Calculated properties

Calculations on a chlorine atom occupying a sulfur lattice site (site 2 of 2) in rhombohedral BaHf₄S₈ (R3̄m) (1 in every 16 substituted) with vdW-DF-cx (remark: doubtful: it includes the strain energy of another functional's geometry) yield a substitutional energy of 0.45 eV.
With MS1, we obtain for a copper atom occupying a rhodium lattice site (8-fold site) in rhombohedral Sc₃Rh₄Ga (R3̄m) (1 in every 16 substituted) (remark: doubtful: it includes the strain energy of another functional's geometry) a substitutional energy of 1.78 eV.